Computed values

## baddeleyite-type HfO2, Nb on the Hf site next to the O vacancy (NbHf–VO), O site surrounded by 4 Hf atoms averaging 2.20 Å away, m_tot(q = +1) = 0 μB, m_tot(q = 0) = 1 μB
DD-r2SCAN results
remark: such values missed their lab check
vertical photoluminescence energy for electron capture at charge +1: 1.46 eV
optical ionization energy (vertical) for electron detrapping from charge 0: 3.19 eV